NbTa₂CN₂ (Pm), +1.5% axial strain in the [010] direction; MACE-MPA-0 (machine-learned potential); strain energy: 3.392 meV atom⁻¹; uniaxial stress σ (positive in tension): 6.280 GPa
RuHfBa₂O₆ (P4/mmm), (001) in-plane biaxial strain of +0.8%; SevenNet-0 (machine-learned potential) (remark: not the ground state); strain energy: 1.549 meV atom⁻¹; mean in-plane normal stress in the tension-positive convention: 2.167 GPa
Ni₃CoO₄ (P2/m), +0.75% axial strain in the [100] direction; rigid-ion Morse (force field); strain energy: 0.444 meV atom⁻¹; uniaxial stress σ (positive in tension): 2.046 GPa
AuBr (P4₂/ncm), +2% uniaxial deformation along [100], cell otherwise fixed; DFT-LDA; strain energy: 1.049 meV atom⁻¹; uniaxial stress σ (positive in tension): 0.685 GPa
ordered Ge₀.₂₅Si₀.₇₅O₂ (Immm), -1.5% axial strain in the [010] direction; GGA-PBEsol (remark: doubtful); strain energy: 3.175 meV atom⁻¹
ordered Zr₀.₅Ti₀.₅O₂ (Cmmm), (100) in-plane biaxial strain of -0.8%; rigid-ion Morse (force field); strain energy: 2.279 meV atom⁻¹; mean in-plane normal stress in the tension-positive convention: -3.969 GPa
ordered Mg₀.₂₅Zn₀.₇₅O (P3m1), -2% axial strain in the [0001] direction; rigid-ion Morse (force field); strain energy: 1.065 meV atom⁻¹; uniaxial stress σ (positive in tension): -1.327 GPa
TiHfSr₂O₆ (Amm2), (100) in-plane biaxial strain of +1.5%; GGA-PBE; strain energy: 4.125 meV atom⁻¹; mean in-plane normal stress in the tension-positive convention: 3.126 GPa
AlGa₂As₃ (Imm2), +1.6% uniaxial deformation along [010], cell otherwise fixed; SevenNet-0 (machine-learned potential); strain energy: 1.881 meV atom⁻¹; uniaxial stress σ (positive in tension): 1.573 GPa
Sr2ZrO4 (Pbam), +0.5% biaxial strain in the (010) plane; MACE-MPA-0+D3(BJ) (machine-learned potential); strain energy: 0.448 meV atom⁻¹; mean in-plane normal stress in the tension-positive convention: 0.938 GPa
Ti₂ZrPb₃O₉ (Pm), -0.5% axial strain in the [010] direction; GGA-PBEsol; strain energy: 0.160 meV atom⁻¹; uniaxial stress σ (positive in tension): -0.709 GPa
Ga4InN5 (R-3m), -1% biaxial strain in the (0001) plane; GFN1-xTB (tight binding); strain energy: 1.589 meV atom⁻¹; mean in-plane normal stress in the tension-positive convention: -2.266 GPa
MoHfS₄ (P6̄m2), (0001) plane strained biaxially by -1.5%, remaining dimensions unchanged; PBE+D3(BJ); strain energy: 6.996 meV atom⁻¹; mean in-plane normal stress in the tension-positive convention: -3.806 GPa
Mo₆WTa (Pm), (001) in-plane biaxial strain of -0.5%; EAM (force field); strain energy: 1.108 meV atom⁻¹; mean in-plane normal stress in the tension-positive convention: -2.243 GPa
matlockite-type BaFCl (P4/nmm), +0.8% biaxial strain in the (001) plane; PBE+D3(BJ); strain energy: 0.656 meV atom⁻¹; mean in-plane normal stress in the tension-positive convention: 0.460 GPa
calomel (HgCl), (100) in-plane biaxial strain of -1%; rev-vdW-DF2; strain energy: 0.644 meV atom⁻¹; mean in-plane normal stress in the tension-positive convention: -0.350 GPa
GaZn₅ (P6̄m2), -1.5% axial strain in the [11̄00] direction; GGA-PBEsol (remark: doubtful); strain energy: 0.671 meV atom⁻¹
TiTaNbN3 (Imm2), +3.6% biaxial strain in the (010) plane; SevenNet-0 (machine-learned potential); strain energy: 39.80 meV atom⁻¹; mean in-plane normal stress in the tension-positive convention: 14.43 GPa
T′-CuNd₂O₄ (I4/mmm), [100]–[001] shear strain: +1.8%; SevenNet-0 (machine-learned potential); strain energy: 0.466 meV atom⁻¹; shear stress σs: 0.598 GPa
SiTi (Fm3̄m), (001) in-plane biaxial strain of -0.5%; GGA-PBEsol (remark: doubtful: it includes the strain energy of another functional's geometry); strain energy: -2.641 meV atom⁻¹
ordered GaP₀.₂As₀.₈ (R3m), (0001) in-plane biaxial strain of -1%; CHGNet 0.3.0 (machine-learned potential); strain energy: 0.801 meV atom⁻¹; mean in-plane normal stress in the tension-positive convention: -0.590 GPa
ordered Zn₀.₂₅Cd₀.₇₅S (Cm), +3% uniaxial deformation along [001], cell otherwise fixed; Stillinger-Weber (force field); strain energy: 7.700 meV atom⁻¹; uniaxial stress σ (positive in tension): 3.489 GPa
CdSiN2 (R3m), +0.5% biaxial strain in the (0001) plane; GGA-PBEsol; strain energy: 0.452 meV atom⁻¹; mean in-plane normal stress in the tension-positive convention: 1.318 GPa
SnSi₂Ge₃ (I4̄m2), [100]–[001] shear strain: +3.6%; DFT-LDA (remark: doubtful: it includes the strain energy of another functional's geometry); strain energy: 5.003 meV atom⁻¹
ordered W₀.₅Mo₀.₅O₃, free-standing 2D crystal, uniaxially strained in-plane by -1%, normal to a shortest lattice vector; PET-OMAD-S (machine-learned potential) (remark: doubtful); strain energy: 0.906 meV atom⁻¹; uniaxial stress (tension positive): -2.283 N/m
WNb (I4₁/amd), (110) in-plane biaxial strain of -3%; DFT-LDA (remark: doubtful: it includes the strain energy of another functional's geometry); strain energy: -3.872 meV atom⁻¹
C (R3̄m), (0001) in-plane biaxial strain of -3%; GFN1-xTB (tight binding); strain energy: 78.89 meV atom⁻¹; mean in-plane normal stress in the tension-positive convention: -51.73 GPa
InNi₄Mn₂Sb (R3̄m), (0001) plane strained biaxially by +1%, remaining dimensions unchanged; PET-OMat-S (machine-learned potential); strain energy: 2.681 meV atom⁻¹; mean in-plane normal stress in the tension-positive convention: 3.023 GPa
ordered Ge₂.₅Si₀.₅N₄ (Pm), -2% axial strain in the [001] direction; GGA-PBE; strain energy: 3.357 meV atom⁻¹; uniaxial stress σ (positive in tension): -4.207 GPa
ordered Ta₁.₅Nb₀.₅O₅ (Amm2), (001) plane strained biaxially by -3.6%, remaining dimensions unchanged; GGA-PBEsol; strain energy: 28.67 meV atom⁻¹; mean in-plane normal stress in the tension-positive convention: -7.503 GPa
ZrTi2N3 (P-3m1), +3% biaxial strain in the (10-10) plane, other dimensions held; PET-OMat-S (machine-learned potential); strain energy: 32.94 meV atom⁻¹; mean in-plane normal stress in the tension-positive convention: 15.73 GPa
NaAuTe (P63/mmc), +1% uniaxial strain along [0001]; MACE-MPA-0 (machine-learned potential); strain energy: 0.203 meV atom⁻¹; uniaxial stress σ (positive in tension): 0.233 GPa